Computed values

Ba3N2OZn (P4/mmm), (110)-oriented surface, film thickness 5.7 Å
functional: HISS
conduction band minimum below the vacuum level: 1.2 eV